| Compound | Symmetry | Case | Method | Remark | Ionisation energy [eV] | observed |
|---|---|---|---|---|---|---|
| B-tantala (001) | - | 8.0 Å film | DFT-r2SCAN | - | 8.68 | - |
| ordered KCl0.5Br0.5 (11-20) | R-3m | 9.0 Å film | PBE+D3(BJ) | - | 5.67 | - |
| α-cristobalite silica (100) | - | 10.2 Å film | DFT-PBE | - | 7.06 | SiO2 (amorphous): ionisation energy = 9.4 eV |
| ZrSnS4 | P2/m | nanosheet, 3 layers | DFT-PBEsol | - | 6.54 | - |
| wurtzite boron phosphide (10-10) | - | 11.0 Å film | HSE06@PBE | - | 5.38 | - |
| ordered BiSbSe0.5Te2.5 | - | nanosheet | DFT (LDA) | - | 5.43 | - |
| Si5C3Ge2 (100) | C2 | 11.4 Å film | DFT-PBEsol | doubtful: the cells may differ in a second way, such as a distortion that only some of them made, so their differences needn't come from the stated change | 4.58 | - |
| MgZn2O3 | C2/m | (100) surface, 8.9 Å film | PBE+D3(BJ) | - | 4.62 | - |
| AgAuIn2O4 (11-20) | P-6m2 | 4.9 Å film | PBE+D3 | - | 4.61 | - |
| MgTe | F-43m | (110) surface, 20.7 Å film | rSCAN | - | 6.17 | - |
| BaMgC2O6 | R-3m | (11-20) surface, 7.5 Å film | DFT-r2SCAN | - | 6.75 | - |
| ZrOS (zirconium oxysulfide) | P213 | (001) surface plane, 8.5 Å film | HSE06@PBE | - | 5.52 | - |
| MgO (magnesium oxide) | - | (001) thin film, about 8 Å thick | HSE06@PBE | - | 6.51 | - |
| wurtzite MgSe | P63mc | (11-20) surface, 10.6 Å film | revTPSS | - | 6.29 | - |
| ordered InSe0.5S0.5 | R3m | nanosheet, 2 layers | BLYP+D3 | doubtful | 5.60 | - |
| ZrO2 | - | (100) film, about 9 Å thick | DFT-PBE | - | 5.12 | - |
| YScInN3 (110) | I4mm | 9.5 Å film | DFT-PBE | - | 3.71 | - |
| ordered NaCl0.6Br0.4 (100) | C2/m | 18.2 Å film | BLYP | - | 5.93 | - |
| ZrSn2S6 | - | sheet | revPBE | - | 6.58 | - |
| BAlN2 | Pmn21 | (010) surface, 15.1 Å film | DFT (LDA) | - | 4.83 | - |
| Hg2ZnTe3 (010) | Imm2 | 20.6 Å film | PBEsol+D3 | - | 5.01 | - |
| WMo2S3Se3 | Cm | nanosheet, 2 layers | r²SCAN+rVV10 | doubtful | 4.58 | - |
| chalcopyrite copper gallium diselenide (110) | I-42d | 7.8 Å film | DFT-PBE | - | 5.00 | - |
| ordered AlP0.5As0.25Sb0.25 (010) | Cm | 8.1 Å film | DFT-HSE06 | - | 5.80 | - |